DFT results

* MgPd2Ag (P4/mmm): r²SCAN E_f -0.4 eV atom⁻¹
* C12H12Br2N2Zn (P-1): r2SCAN+rVV10 E_f -0.2 eV atom⁻¹